HSE06 run on Ba2CaMoO6 in Fm-3m finished: calculated E_g = 3.5 eV